First-principles data

With DFT-r2SCAN, we obtain for MgS4Sc8 in I4/m a plasma frequency of 2.06 eV, an rms Fermi velocity ⟨v_F²⟩^(1/2) of 2.29 ×10⁵ m/s, a ρλ of 29.0 ×10⁻¹⁶ Ω m², a minimum plasma frequency of 1.91 eV, a Drude plasma energy (maximum over directions) of 2.33 eV and a ρλ product along the best axis of 23.4 ×10⁻¹⁶ Ω m².

With DFT-r2SCAN, we obtain for Mg2IrGa6 in P-3m1 a plasma frequency of 4.84 eV, an rms Fermi velocity ⟨v_F²⟩^(1/2) of 7.37 ×10⁵ m/s, a ρλ of 16.5 ×10⁻¹⁶ Ω m², a minimum plasma frequency of 4.15 eV, a Drude plasma energy (maximum over directions) of 5.15 eV and a ρλ product along the best axis of 15.4 ×10⁻¹⁶ Ω m².

With DFT-r2SCAN, we obtain for RhRuY2 in Fm-3m a plasma frequency of 6.01 eV, an rms Fermi velocity ⟨v_F²⟩^(1/2) of 7.63 ×10⁵ m/s and a ρλ of 10.7 ×10⁻¹⁶ Ω m².

With DFT-r2SCAN, we obtain for Nb3Sn2V4 in P-3m1 a plasma frequency of 1.50 eV, an rms Fermi velocity ⟨v_F²⟩^(1/2) of 1.85 ×10⁵ m/s, a ρλ of 42.6 ×10⁻¹⁶ Ω m², a minimum plasma frequency of 1.28 eV, a Drude plasma energy (maximum over directions) of 1.60 eV and a ρλ product along the best axis of 38.9 ×10⁻¹⁶ Ω m².

With DFT-r2SCAN, we obtain for HfFeAs in Pnma a plasma frequency of 1.94 eV, an rms Fermi velocity ⟨v_F²⟩^(1/2) of 2.46 ×10⁵ m/s, a ρλ of 34.3 ×10⁻¹⁶ Ω m², a minimum plasma frequency of 1.92 eV, a Drude plasma energy (maximum over directions) of 1.96 eV and a ρλ product along the best axis of 33.1 ×10⁻¹⁶ Ω m².

With DFT-r2SCAN, we obtain for Ta4FeZn in P4/mcc a plasma frequency of 2.04 eV, an rms Fermi velocity ⟨v_F²⟩^(1/2) of 1.83 ×10⁵ m/s, a ρλ of 24.0 ×10⁻¹⁶ Ω m², a minimum plasma frequency of 1.93 eV, a Drude plasma energy (maximum over directions) of 2.09 eV and a ρλ product along the best axis of 22.6 ×10⁻¹⁶ Ω m².

With DFT-r2SCAN, we obtain for Ca2Au7Sn2 in C2/m a plasma frequency of 4.67 eV, an rms Fermi velocity ⟨v_F²⟩^(1/2) of 6.56 ×10⁵ m/s, a ρλ of 16.3 ×10⁻¹⁶ Ω m², a minimum plasma frequency of 4.06 eV, a Drude plasma energy (maximum over directions) of 5.29 eV and a ρλ product along the best axis of 13.2 ×10⁻¹⁶ Ω m².

With DFT-r2SCAN, we obtain for CP2V5 in Pbam a plasma frequency of 2.52 eV, an rms Fermi velocity ⟨v_F²⟩^(1/2) of 1.98 ×10⁵ m/s, a ρλ of 17.1 ×10⁻¹⁶ Ω m², a minimum plasma frequency of 2.01 eV, a Drude plasma energy (maximum over directions) of 3.00 eV and a ρλ product along the best axis of 13.0 ×10⁻¹⁶ Ω m².

With DFT-r2SCAN, we obtain for Ag3Cd4 in Immm a plasma frequency of 8.71 eV, an rms Fermi velocity ⟨v_F²⟩^(1/2) of 15.2 ×10⁵ m/s, a ρλ of 10.0 ×10⁻¹⁶ Ω m², a minimum plasma frequency of 8.50 eV, a Drude plasma energy (maximum over directions) of 8.87 eV and a ρλ product along the best axis of 9.76 ×10⁻¹⁶ Ω m².

Calculations on AsBi2Pd8 in P4/mmm with DFT-r2SCAN yield a plasma frequency of 3.46 eV, an rms Fermi velocity ⟨v_F²⟩^(1/2) of 3.42 ×10⁵ m/s, a ρλ of 16.6 ×10⁻¹⁶ Ω m², a minimum plasma frequency of 2.61 eV, a Drude plasma energy (maximum over directions) of 3.81 eV and a ρλ product along the best axis of 13.5 ×10⁻¹⁶ Ω m².

Calculations on Al2BaZn6 in P4/mmm with DFT-r2SCAN yield a plasma frequency of 5.52 eV, an rms Fermi velocity ⟨v_F²⟩^(1/2) of 8.62 ×10⁵ m/s, a ρλ of 14.8 ×10⁻¹⁶ Ω m², a minimum plasma frequency of 3.56 eV, a Drude plasma energy (maximum over directions) of 6.28 eV and a ρλ product along the best axis of 11.7 ×10⁻¹⁶ Ω m².

Calculations on YNb2Si2 in I4/mmm with DFT-r2SCAN yield a plasma frequency of 4.02 eV, an rms Fermi velocity ⟨v_F²⟩^(1/2) of 6.01 ×10⁵ m/s, a ρλ of 19.6 ×10⁻¹⁶ Ω m², a minimum plasma frequency of 2.63 eV, a Drude plasma energy (maximum over directions) of 4.56 eV and a ρλ product along the best axis of 16.3 ×10⁻¹⁶ Ω m².

With DFT-r2SCAN, we obtain for Li3Hg in Fm-3m a plasma frequency of 6.82 eV, an rms Fermi velocity ⟨v_F²⟩^(1/2) of 8.86 ×10⁵ m/s and a ρλ of 9.78 ×10⁻¹⁶ Ω m².

Calculations on MnZr4S8 in R-3m with DFT-r2SCAN yield a plasma frequency of 2.26 eV, an rms Fermi velocity ⟨v_F²⟩^(1/2) of 3.65 ×10⁵ m/s, a ρλ of 37.5 ×10⁻¹⁶ Ω m², a minimum plasma frequency of 1.68 eV, a Drude plasma energy (maximum over directions) of 2.51 eV and a ρλ product along the best axis of 31.6 ×10⁻¹⁶ Ω m².

With DFT-r2SCAN, we obtain for TaNb14Sb in P4/mmm a plasma frequency of 5.17 eV, an rms Fermi velocity ⟨v_F²⟩^(1/2) of 4.12 ×10⁵ m/s, a ρλ of 7.98 ×10⁻¹⁶ Ω m², a minimum plasma frequency of 5.15 eV, a Drude plasma energy (maximum over directions) of 5.23 eV and a ρλ product along the best axis of 7.75 ×10⁻¹⁶ Ω m².

Calculations on AgAuMg4Pt2 in R-3m with DFT-r2SCAN yield a plasma frequency of 7.10 eV, an rms Fermi velocity ⟨v_F²⟩^(1/2) of 10.5 ×10⁵ m/s, a ρλ of 10.5 ×10⁻¹⁶ Ω m², a minimum plasma frequency of 6.90 eV, a Drude plasma energy (maximum over directions) of 7.20 eV and a ρλ product along the best axis of 10.2 ×10⁻¹⁶ Ω m².

Calculations on AlEu3Na3P4 in P6_3mc with DFT-r2SCAN yield a plasma frequency of 0.29 eV, an rms Fermi velocity ⟨v_F²⟩^(1/2) of 1.09 ×10⁵ m/s, a ρλ of 834 ×10⁻¹⁶ Ω m², a minimum plasma frequency of 0.21 eV, a Drude plasma energy (maximum over directions) of 0.40 eV and a ρλ product along the best axis of 437 ×10⁻¹⁶ Ω m².

With DFT-r2SCAN, we obtain for Fe3PtSc2 in P6_3/mmc a plasma frequency of 2.88 eV, an rms Fermi velocity ⟨v_F²⟩^(1/2) of 2.92 ×10⁵ m/s, a ρλ of 21.2 ×10⁻¹⁶ Ω m², a minimum plasma frequency of 2.86 eV, a Drude plasma energy (maximum over directions) of 2.92 eV and a ρλ product along the best axis of 20.2 ×10⁻¹⁶ Ω m².

With r2SCAN+rVV10, we obtain for Cu2GaTe2Se in Cc a plasma frequency of 2.76 eV, an rms Fermi velocity ⟨v_F²⟩^(1/2) of 4.14 ×10⁵ m/s, a ρλ of 28.5 ×10⁻¹⁶ Ω m², a minimum plasma frequency of 2.32 eV, a Drude plasma energy (maximum over directions) of 3.23 eV and a ρλ product along the best axis of 20.2 ×10⁻¹⁶ Ω m².

With r2SCAN+rVV10, we obtain for Hf2PS2 in R-3m a plasma frequency of 3.89 eV, an rms Fermi velocity ⟨v_F²⟩^(1/2) of 6.71 ×10⁵ m/s, a ρλ of 22.3 ×10⁻¹⁶ Ω m², a minimum plasma frequency of 1.08 eV, a Drude plasma energy (maximum over directions) of 4.70 eV and a ρλ product along the best axis of 15.3 ×10⁻¹⁶ Ω m².

Calculations on Ag2CaSi2 in P4/nmm with DFT-r2SCAN yield a plasma frequency of 5.32 eV, an rms Fermi velocity ⟨v_F²⟩^(1/2) of 7.58 ×10⁵ m/s, a ρλ of 13.7 ×10⁻¹⁶ Ω m², a minimum plasma frequency of 4.87 eV, a Drude plasma energy (maximum over directions) of 5.53 eV and a ρλ product along the best axis of 12.6 ×10⁻¹⁶ Ω m².

With DFT-r2SCAN, we obtain for Cu7Y2Zn3 in P2/m a plasma frequency of 5.62 eV, an rms Fermi velocity ⟨v_F²⟩^(1/2) of 5.88 ×10⁵ m/s, a ρλ of 9.85 ×10⁻¹⁶ Ω m², a minimum plasma frequency of 4.84 eV, a Drude plasma energy (maximum over directions) of 6.46 eV and a ρλ product along the best axis of 7.75 ×10⁻¹⁶ Ω m².

Calculations on Ir2Ni3Sr in Cmcm with DFT-r2SCAN yield a plasma frequency of 3.73 eV, an rms Fermi velocity ⟨v_F²⟩^(1/2) of 3.13 ×10⁵ m/s, a ρλ of 13.2 ×10⁻¹⁶ Ω m², a minimum plasma frequency of 1.72 eV, a Drude plasma energy (maximum over directions) of 5.46 eV and a ρλ product along the best axis of 7.20 ×10⁻¹⁶ Ω m².

Calculations on AgInGa4 in C2/m with DFT-r2SCAN yield a plasma frequency of 6.28 eV, an rms Fermi velocity ⟨v_F²⟩^(1/2) of 9.25 ×10⁵ m/s, a ρλ of 12.3 ×10⁻¹⁶ Ω m², a minimum plasma frequency of 5.27 eV, a Drude plasma energy (maximum over directions) of 7.43 eV and a ρλ product along the best axis of 9.38 ×10⁻¹⁶ Ω m².